Simulation summary

Compound & Symmetry & Case & Functional & Remark & Result \\
\hline
polar orthorhombic (Pca21) HfO2 with Lu on 3.12% of the cation sites and Nb on 3.12% of the cation sites & - & 0 GPa, one Hf30LuNbO64 quasirandom supercell, lowest of the unconstrained ferroelectric switching paths found, 32 formula units & HSE06 on r2SCAN+rVV10 geometries & - & calculated energy band gap (at the transition state) 4.73 eV \\
clean C54 TiSi2(001) surface & - & C atom (bonded to 3 H and Si; one of 3 alike) of intact adsorbed SiMe3(NMe2), adsorbed at an areal density of 0.64/nm² & RPBE ΔSCF on r2SCAN+rVV10 geometries & its lab check passed, but had no case like this; the thin slab distorts; the surface is metastable, as it has a lower form; a bond of the surface opens; the hole is probably overscreened in this small cell; a charge-transfer final state, so the main line may lie higher & binding energy of the C 1s photoemission line (zero at the Fermi level, calibrated using one measured line) 285.45 eV \\
MnP-type NiSi & - & rhodium incorporated on the nickel sublattice & PBEsol & not checked against measurements & ΔE_f at a hydrostatic volume change ΔV/V_0 = -1.5% 87 meV; ΔE_f at a hydrostatic volume change ΔV/V_0 = +1.5% -81 meV; strain-induced change in formation energy, (001) biaxial strain of -2% 57 meV; strain-induced change in formation energy, (001) biaxial strain of +2% -56 meV; ΔE_f at -1% strain under uniaxial stress along [100] 28 meV; ΔE_f at +1% strain under uniaxial stress along [100] -26 meV \\
an intermediate of the gas-phase ligand exchange Ru(EtCp)2 + AlH3 → RuH(EtCp) + AlH2(EtCp) & - & singlet, with both the old and the new bonds & ωB97M-V//ωB97X-D3(BJ) & not checked against measurements & H_rel (298 K, separated reactants as zero) -20.0 kJ/mol \\
amorphous InGaZnO4 with a low mass density of 5.53 g cm⁻³ & - & Ga atom (bonded to 4 O; to 5 O without the defect; 3.74 Å from the defect) at an O vacancy holding one H (charge -1; as H on metal; the missing O was bonded to 2 In, 1 Ga and 1 Zn; nearest metals Zn at 1.6 Å, In at 2.0 Å, In at 2.7 Å, Ga at 3.3 Å and Zn at 3.4 Å) & r2SCAN & such values missed their lab check; a learned potential made the glass; metals trap two of the electrons, and in HSE06 such forms are almost never as stable as charge +1; includes a lasting rearrangement of the glass & nuclear quadrupole coupling constant C_Q of ⁷¹Ga 32.1 MHz; asymmetry parameter of the nuclear quadrupole interaction 0.35 \\
hydroxyl-covered (0001) face of alpha-Al2O3 with 15.3 bridged OH groups/nm² & - & band of the bend of OH bonded to two Al (mixed with the bend of OH bonded to two Al and Mo; the 2nd highest in wavenumber of 4 such; 5 modes per cell) at the reacting site after the step O-H* + O-MoF5* → (O)2MoF4* + HF (earlier: MoF6 binds at O-H and loses F as HF), lateral cell size 1.4 nm² & rev-vdW-DF2 & such values missed their lab check in r2SCAN+rVV10; the product may have lower forms & intensity-weighted average harmonic wavenumber 916 cm⁻¹ \\
Co & Fm-3m & Mg on Co's site & RPBE & - & on-site magnetic moment of the solute -0.1 μB; total magnetization change on defect formation -2.8 μB \\
zinc blende GaN with In on 4.17% of the cation sites & - & stress-free, one quasi-random Ga46In2N48 cell & r2SCAN+rVV10 & - & effective coordination number of Ga 4.0; mean Ga bond length 1.946 Å; effective coordination number of In 4.0; mean In bond length 2.111 Å; effective coordination number of N 4.0; mean N bond length 1.950 Å \\
hydrogenated amorphous silicon carbonitride (a-SiCN:H, 21 at.% H, Si46N32C26H28 cell) & - & one triplet O2 molecule, transition-state geometry, one cell's bottleneck, ring composition 9 Si, 4 C, 5 N, center 1.37 Å from the nearest unperturbed host atom, shortest guest–host distance 1.74 Å (O–H) & r2SCAN+rVV10 & the glass is a bond-switching model; the search can miss sites where the gas takes an electron or reacts; for the intact gas, which may also react with the glass; another electronic state may be lower & overall charge on the molecule by Bader partitioning -0.19 e; retained fraction of the free molecule's spin moment, m/m_free 0.89; bond length r of the molecule 1.238 Å; max. glass-atom displacement 0.90 Å; E_strain (glass) 0.70 eV \\
C1 Si1 & P6_3mc, #186 & Sn_Si at a single Shockley stacking fault (1SSF) of type (3,1) on (0001), 4H crystal, Zhdanov numbers ordered toward the Si face, Q = 0, vs. the same defect on a hexagonal bulk site & r2SCAN (VASP) & not checked against measurements & segregation energy E_seg (negative if favorable) in locally cubic stacking, 0.9 Å from the fault center on the anion-face side 0.045 eV; E_seg (hexagonal stacking, 1.6 Å from the fault midplane toward the cation face) 0.001 eV; segregation energy E_seg (negative if favorable) in locally cubic stacking, 3.5 Å from the fault center on the anion-face side 0.040 eV; E_seg (hexagonal stacking, 4.1 Å from the fault midplane toward the cation face) -0.007 eV; segregation energy E_seg (negative if favorable) in locally cubic stacking, 13.5 Å from the fault center on the anion-face side 0.043 eV \\
gaseous TaMe2 & - & name: dimethyltantalum & B2GP-PLYP-D3(BJ)//ωB97X-D3(BJ) & not checked against measurements; spin-contaminated & ionization energy without geometry relaxation 6.67 eV; adiabatic ionization energy (AIE) 6.52 eV; EA (vertical) 0.31 eV \\
In-Ga-Zn oxide (amorphous, 2:2:1 metal atomic ratio) & - & O atom (bonded to 2 In and 1 Ga; 3.35 Å from the defect) at interstitial H (charge +1; as a hydroxyl; nearest metals Ga at 2.3 Å, Ga at 2.4 Å, Ga at 2.6 Å, Zn at 2.7 Å and In at 2.7 Å) & r2SCAN & such values missed their lab check; a learned potential made the glass & C_Q (e²qQ/h) of ¹⁷O 4.73 MHz; asymmetry parameter of the nuclear quadrupole interaction 0.31 \\
(100) LiF & - & reaction Li* + F* + Ga(NMe2)3(g) → Li(NMe2)* + GaF(NMe2)2(g) at a top Li atom (originally bonded to 5 F), lateral cell area of 1.18 nm² & r2SCAN+rVV10 & not checked against measurements & reaction energy of ligand uptake 2.25 eV \\
PtF6* → PtF5* + F* step on the Si-terminated PtSi(011) slab (axes b < a < c) & - & - & rev-vdW-DF2 & it probably has a faster way to split; further bonds break past the saddle & Pt-F bond length in the transition state (breaking bond) 2.37 Å; ν_imag of the transition state (magnitude, slab frozen) 89 cm⁻¹; net Bader charge on the adsorbate in the activated complex -2.03 e; zero-point energy contribution to the forward activation barrier -0.02 eV \\
alpha-AlF3 & R-3c & Si on F's site, in the growth that favours it most, with chemical potentials relative to the elements of 0 eV for Si and -5.17 eV for F & r2SCAN with HSE06 band edges & not checked against measurements & formation energy in the +1 charge state with the Fermi level at the valence band maximum -0.84 eV; formation energy in the 0 charge state with the Fermi level at the valence band maximum 6.18 eV; formation energy in the -1 charge state with the Fermi level at the valence band maximum 14.60 eV; formation energy in the -2 charge state with the Fermi level at the valence band maximum 24.05 eV; defect formation energy at mid-gap 4.41 eV \\
gas-phase dissociation AlBr3(NHMe2) → AlBr3 + HNMe2 & - & - & B2GP-PLYP-D3(BJ)//ωB97X-D3(BJ) & not checked against measurements & bond dissociation energy at 0 K 1.86 eV \\
an isolated pair of neutral P and Rb atoms & - & lowest electronic state found, head-on collision, by centre-of-mass energy & scalar-relativistic r2SCAN & not checked against measurements & minimum internuclear distance at a collision energy of 1 eV 2.192 Å; minimum internuclear distance at a collision energy of 3 eV 1.921 Å; minimum internuclear distance at a collision energy of 10 eV 1.605 Å; minimum internuclear distance at a collision energy of 30 eV 1.335 Å; minimum internuclear distance at a collision energy of 100 eV 1.041 Å; minimum internuclear distance at a collision energy of 300 eV 0.759 Å \\
thermal-mode ALD Mo on Mo(321) (precursor: MoF6, co-reactant: H2) & - & doses: 10 Pa for 2 s then 100 Pa for 10 s, with 5 s purges & a mean-field microkinetic model on optB88-vdW//rev-vdW-DF2 (worse than guessing on published processes) & this model missed its lab check; every site acts as a step edge in the model & lower bound of the atomic layer deposition temperature window, scanned over 50–400 °C 375 °C; maximum deposition temperature within the ALD window, scanned from 50 to 400 °C 400 °C \\
Ru(0001)-(2×2) with 0.25 ML of O in hcp sites & - & surface Ru atom (bonded to O and 9 Ru, and to Br of the adsorbate; 1.1 Å below the adsorbate-free surface's top heavy atom; one of 5 alike) beside reacted Br2 (split into 2 × Br (on Ru)), adsorbed at an areal density of 0.99/nm² & PBEsol ΔSCF on r2SCAN+rVV10 geometries & other products may be lower & binding energy of the Ru 3d5/2 photoemission line (zero at the Fermi level, calibrated using one measured line) 280.20 eV; Ru 3d5/2 chemical shift referenced to the substrate's own Ru 3d5/2 line 0.21 eV \\
Si-Co-Si trilayer termination of clean CoSi2(111) & - & etch step HBr(g) → Br (on 1 Co and 1 Si) + H (on 1 Co and 1 Si) (HBr breaking its H-Br bond), lateral cell area of 1.10 nm² & RPBE//r2SCAN+rVV10 & not checked against measurements & E_ads before reaction (negative = bound) 0.02 eV; ΔE_rxn (separated reactants → product) -1.15 eV \\
gaseous NbF3(NHMe) & - & name: trifluoro(methylamido)niobium & ωB97M-V//ωB97X-D3(BJ) & not checked against measurements & adiabatic ionization energy (AIE) 7.18 eV \\
Mo(CO)3(OH2)⁻ + CO⁺ ion-pair channel of gas-phase Mo(CO)4(OH2) under electron impact & - & - & ωB97M-V//ωB97X-D3(BJ) & not checked against measurements & 0 K thermochemical limit for the reaction 14.89 eV \\
hexagonal HfRuP & - & relaxed using the r2SCAN functional & PBEsol + Boltzmann transport with a constant mean free path & the same calculation in r2SCAN missed its lab check; so anisotropic that a polycrystal's value can lie far from the mean & 295 K Hall concentration (unsigned, from the mean Hall coefficient) 0.788 ×10²² cm⁻³; 295 K Hall mobility per nm of MFP 5.03 cm² V⁻¹ s⁻¹ \\
In-Ga-Zn oxide (amorphous, 3:1:1 metal atomic ratio) & - & O atom (neighbours In at 2.03 Å (which has 4 O), In at 2.11 Å (6 O), In at 2.11 Å (6 O)), quenched structure 3, no defects, broadening of 1 eV, energy axis shifted so the ZnO peak matches experiment & LAK with a full core hole on r2SCAN geometries & such values missed their lab check; a learned potential made the glass & O K-edge XANES onset energy at σ = 0.25 Mb 531.16 eV; E_centroid (O K-edge XAS, 528–548 eV) 538.10 eV; E_peak (O K-edge XAS, peak 1 of 4) 533.1 eV; energy of the 2nd of 4 peaks in the O K-edge XANES 535.5 eV; O K-edge XANES peak position (peak 3 of 4) 537.4 eV; photon energy of the 4th of 4 absorption maxima at the oxygen K edge 546.4 eV \\